First-principles data

SCAN run on orthorhombic Al8N2P4SbAs (Amm2, No. 38) finished: near-Fermi-level density of states (DOS, window half-width ≈ 0.4 eV) = 0.042 states/eV per atom
r²SCAN run on tetragonal Ba2MnSe4 (I4/mmm, No. 139) (remark: not the ground state) finished: near-Fermi-level density of states (DOS, window half-width ≈ 0.4 eV) = 0.686 states/eV per atom, maximum atom-resolved spin moment = 3.471 μB
AM05 run on trigonal Hf3Zr2VN6 (P3m1, No. 156), -1% (0001) biaxial strain finished: near-Fermi-level density of states (DOS, window half-width ≈ 0.4 eV) = 0.404 states/eV per atom
optB86b-vdW run on Mo2CrRuN4 (P-3m1), P-3m1 order with 18% unlike pairs finished: near-Fermi-level density of states (DOS, window half-width ≈ 0.4 eV) = 0.701 states/eV per atom
LDA run on Nb5CoRu5Pt (Imm2) finished: near-Fermi-level density of states (DOS, window half-width ≈ 0.4 eV) = 0.931 states/eV per atom
BEEF-vdW run on ZrAu2 (Cmmm) finished: near-Fermi-level density of states (DOS, window half-width ≈ 0.4 eV) = 0.647 states/eV per atom
r²SCAN run on orthorhombic Ir3Fe3Pd (Cmcm, No. 63) finished: near-Fermi-level density of states (DOS, window half-width ≈ 0.4 eV) = 0.867 states/eV per atom, maximum atom-resolved spin moment = 3.190 μB
r2SCAN+rVV10 run on triclinic HfTi3CN2 (P1, No. 1) finished: near-Fermi-level density of states (DOS, window half-width ≈ 0.4 eV) = 0.337 states/eV per atom
rev-vdW-DF2 run on Zr5Se8Te2 (P3m1), -3% biaxial strain in the (0001) plane, other dimensions held finished: near-Fermi-level density of states (DOS, window half-width ≈ 0.4 eV) = 0.261 states/eV per atom, strain energy = 17.27 meV atom⁻¹, mean biaxial stress (tension positive) = -3.885 GPa
GGA-PBEsol run on Sc3Sb2Te (P63/mmc), -1% uniaxial strain along [1-100] finished: near-Fermi-level density of states (DOS, window half-width ≈ 0.4 eV) = 0.407 states/eV per atom, strain energy = 0.649 meV atom⁻¹, longitudinal stress in uniaxial tension (+) or compression (−) = -0.791 GPa
HSE12s run on ZnSbAs (P213), at 1 GPa finished: near-Fermi-level density of states (DOS, window half-width ≈ 0.4 eV) = 0.465 states/eV per atom
rev-vdW-DF2 run on MoSnTe4 (Cmc21), on the lattice of ZrSnTe4 finished: near-Fermi-level density of states (DOS, window half-width ≈ 0.4 eV) = 0.535 states/eV per atom, spin polarisation in the vicinity of the Fermi level = -1.25 %, maximum atom-resolved spin moment = 0.745 μB